| Crystal | Symmetry | System | Functional | Remark | Result |
|---|---|---|---|---|---|
| gaseous AlH2Br | - | name: bromodihydridoaluminium | ωB97X-D3(BJ) | - | harmonic vibrational frequency of mode 1 of 6 (ascending order) 427 cm-1; harmonic vibrational frequency of mode 2 of 6 (ascending order) 502 cm-1; harmonic vibrational frequency of mode 3 of 6 (ascending order) 604 cm-1; harmonic vibrational frequency of mode 4 of 6 (ascending order) 787 cm-1; harmonic vibrational frequency of mode 5 of 6 (ascending order) 1986 cm-1; harmonic vibrational frequency of mode 6 of 6 (ascending order) 1997 cm-1 |
| α-cristobalite SiO2(101) with 4.9 single silanols per nm² | - | gain peak (mostly the O-H stretch of weakly hydrogen-bonded OH bonded to Si) in the infrared difference spectrum (after less before, reacting groups only, field normal to the surface, 20 cm-1 line width) of the step O-MoCl4* + H2O → O-MoCl3(OH)* + HCl (earlier: MoCl5 binds at O-H and loses Cl as HCl), 1.6 nm² cell | r²SCAN+rVV10 | such values missed their lab check in r2SCAN+rVV10; the product may have lower forms | harm. freq. 3582 cm-1 |
| Ge(111):H with one H on every atop site | - | band of the antisymmetric Hf-Cl stretch of Cl bonded to Hf (2 modes per cell) at the reacting site after the step Ge-H* + HfCl4 → Ge-HfCl3* + HCl, computational cell 1.2 nm² in area | GGA-PBEsol | the product may have lower forms | intensity-weighted harmonic frequency ΣI_iω_i/ΣI_i 394 cm-1 |
| uncovered (0001) face of ruthenium | - | band of the in-plane vibration of H bonded to three Ru (the higher in wavenumber of 2 such; one mode per cell) at the reacting site after the step H2O → OH* + H* (H2O dissociates at a bond to H), computational cell 1.0 nm² in area | r²SCAN+rVV10 | such values missed their lab check in r2SCAN+rVV10; the product may have lower forms | harm. freq. 829 cm-1; harmonic wavenumber after deuteration (H → D) 586 cm-1 |
| Si(110) surface with all other sites capped by H | - | band of the bend of SiH bonded to three Si (6 modes per cell) at the reacting site before the step SiHCl3(g) → SiCl3* + H* (at two bonded surface atoms (bare Si and bare Si)), computational cell 1.3 nm² in area | rev-vdW-DF2 | - | intensity-weighted harmonic frequency ΣI_iω_i/ΣI_i 601 cm-1 |
| gaseous CFCl2 | - | name: dichlorofluoromethyl radical | ωB97X-D3(BJ) | - | harmonic vibrational frequency of mode 1 of 6 (ascending order) 288 cm-1; harmonic vibrational frequency of mode 2 of 6 (ascending order) 388 cm-1; harmonic vibrational frequency of mode 3 of 6 (ascending order) 458 cm-1; harmonic vibrational frequency of mode 4 of 6 (ascending order) 620 cm-1; harmonic vibrational frequency of mode 5 of 6 (ascending order) 963 cm-1; harmonic vibrational frequency of mode 6 of 6 (ascending order) 1198 cm-1 |
| diamond(111), with one H on each top C atom | - | band of the bend of CH bonded to three C (mixed with the umbrella of CH3 bonded to Si; 7 modes per cell) at the reacting site after the step C-H* + SiMe3(NMe2) → C-SiMe3* + HNMe2, 0.9 nm² cell | r²SCAN+rVV10 | the product may have lower forms | intensity-weighted harmonic frequency ΣI_iω_i/ΣI_i 1270 cm-1; harmonic wavenumber after deuteration (H → D) 1062 cm-1 |
| β-Si3N4(0001) with 6.0 Cl and 6.0 NH per nm² | - | band of the bend of NH bonded to two Si (mixed with the antisymmetric Si-N stretch of NH bonded to two Si; 9 modes per cell), 1.5 nm² cell | rev-vdW-DF2 | such values missed their lab check in r2SCAN+rVV10 | intensity-weighted harmonic frequency ΣI_iω_i/ΣI_i 1157 cm-1 |
| H<sub>2</sub>S/zb-ZnS(110) (one molecule per top-layer Zn, 1/3 dissociated into SH and H) | - | band of the torsion of SH bonded to Zn (mixed with the torsion of SH2 bonded to Zn; the lower in wavenumber of 2 such; one mode per cell), computational cell 1.2 nm² in area | GGA-PBEsol | - | harm. freq. 452 cm-1 |
| gaseous Co(OH)⁻ | - | quartet, anion of: hydroxocobalt | ωB97X-D3(BJ) | - | harmonic vibrational frequency of mode 1 of 3 (ascending order) 516 cm-1; harmonic vibrational frequency of mode 2 of 3 (ascending order) 609 cm-1; harmonic vibrational frequency of mode 3 of 3 (ascending order) 3837 cm-1 |
| (0001)-oriented SiC (4H polytype) with one OH bonded to each uppermost silicon atom | - | gain peak (mostly the O-H stretch of weakly hydrogen-bonded OH bonded to Si) in the infrared difference spectrum (after less before, reacting groups only, field normal to the surface, 20 cm-1 line width) of the step O-H* + SiMe3(NMe2) → O-SiMe3* + HNMe2, computational cell 1.0 nm² in area | r²SCAN+rVV10 | an idealized termination; the product may have lower forms | harm. freq. 3691 cm-1 |
| hydroxylated monoclinic HfO2(-111), with 2.3 terminal OH and 2.3 bridging OH per nm² | - | loss peak (mostly the O-H stretch of hydrogen-bonded OH bonded to two Hf) in the infrared difference spectrum (after less before, reacting groups only, field normal to the surface, 20 cm-1 line width) of the step O-H* + HfBr4 → O-HfBr3* + HBr, 1.3 nm² cell | r²SCAN+rVV10 | such values missed their lab check in r2SCAN+rVV10; the product may have lower forms | harm. freq. 3110 cm-1 |
| wurtzite GaN | No. 186 | interstitial hydrogen adjacent to phosphorus incorporated on the nitrogen sublattice, charge +1, Cs symmetry, local vibrational mode: the 3rd highest of 6 found about its light atoms | RPBE at r²SCAN's lattice | the structure may be metastable in r2SCAN; may lie within the host's longitudinal optical band | harm. freq. 738 cm-1 |
| 2H-MoS<sub>2</sub> | No. 194 | interstitial hydrogen adjacent to oxygen incorporated on the sulfur sublattice, 2H polytype, at the measured lattice, charge +1, C3v symmetry, local vibrational mode: the 2nd highest of 3, a bend or wag of H across its bond to O, 2-fold degenerate | RPBE | - | harm. freq. 756 cm-1 |
| bixbyite In<sub>2</sub>O<sub>3</sub> | - | tungsten incorporated on the indium sublattice adjacent to carbon incorporated on the oxygen sublattice, charge +1, C1 symmetry, local vibrational mode: the highest of 2, mainly a stretch of W-C | RPBE at r²SCAN's lattice | its lab check passed, but had no case like this | harm. freq. 987 cm-1 |
| gaseous N2F2⁺ | - | doublet, cation of: difluorodiazene | ωB97X-D3(BJ) | - | harmonic vibrational frequency of mode 1 of 6 (ascending order) 306 cm-1; harmonic vibrational frequency of mode 2 of 6 (ascending order) 350 cm-1; harmonic vibrational frequency of mode 3 of 6 (ascending order) 648 cm-1; harmonic vibrational frequency of mode 4 of 6 (ascending order) 1217 cm-1; harmonic vibrational frequency of mode 5 of 6 (ascending order) 1272 cm-1; harmonic vibrational frequency of mode 6 of 6 (ascending order) 1657 cm-1 |